Sr3Pt3Si (C2/m) by r2SCAN -> formation energy from the elements -0.9 eV atom⁻¹
Zr2Nb2C3N (R-3m) by r2SCAN -> formation energy from the elements -1.1 eV atom⁻¹
C49 HfSi2 (Cmcm) by r2SCAN -> formation energy from the elements -0.6 eV atom⁻¹
orthorhombic Y5AsS4 (Immm) by r2SCAN -> formation energy from the elements -2.2 eV atom⁻¹